Q: What does r²SCAN give for intermetallic Ca3Rh2Bi3 (space group Cmcm)?
A: The spectral width of the hyperbolic region is 0.00 eV, the chroma C* is 7, the lightness index L* is 71, the a* (redness/greenness) is 4, the b* is 5 and the minimum plasma frequency over polarization directions is 2.35 eV.

Q: What does r²SCAN give for CaRh6As4 (calcium rhodium arsenide) (space group P-6m2)?
A: The spectral width of the hyperbolic region is 0.00 eV, the chroma C* is 2, the lightness index L* is 77, the a* (redness/greenness) is -2, the b* is -1 and the minimum plasma frequency over polarization directions is 2.94 eV.

Q: What does r²SCAN give for Ni7PtSi8 (nickel platinum silicide) (space group P-1)?
A: The spectral width of the hyperbolic region is 0.00 eV, the chroma C* is 4, the lightness index L* is 76, the a* (redness/greenness) is -3, the b* is 3 and the minimum plasma frequency over polarization directions is 4.04 eV.

Task: estimate the r²SCAN result for Ti6Ga2C (titanium gallium carbide) (space group P4/mmm).
Answer: spectral width of the hyperbolic region 0.00 eV, chroma C* 2, lightness index L* 77, a* (redness/greenness) -2, b* 1 and minimum plasma frequency over polarization directions 2.65 eV

Q: What does r2SCAN+rVV10 give for Tc2N (technetium nitride) (space group P63/mmc)?
A: The spectral width of the hyperbolic region is 0.00 eV, the chroma C* is 3, the lightness index L* is 79, the a* (redness/greenness) is 0.00, the b* is -3 and the minimum plasma frequency over polarization directions is 5.40 eV.

Q: What does r2SCAN+rVV10 give for Ba12Ga3O4 (space group Im-3)?
A: The spectral width of the hyperbolic region is 0.00 eV, the chroma C* is 2, the lightness index L* is 69, the a* (redness/greenness) is 1, the b* is -2 and the minimum plasma frequency over polarization directions is 1.70 eV.

Q: What does r2SCAN+rVV10 give for Dy4SnTe3 (dysprosium tin telluride) (space group R-3m)?
A: The spectral width of the hyperbolic region is 0.08 eV, the chroma C* is 3, the lightness index L* is 65, the a* (redness/greenness) is -2, the b* is 2 and the minimum plasma frequency over polarization directions is 2.93 eV.

Q: What does r²SCAN give for Cu4Au3Al (space group Immm)?
A: The spectral width of the hyperbolic region is 0.00 eV, the chroma C* is 16, the lightness index L* is 84, the a* (redness/greenness) is 7, the b* is 15 and the minimum plasma frequency over polarization directions is 5.60 eV.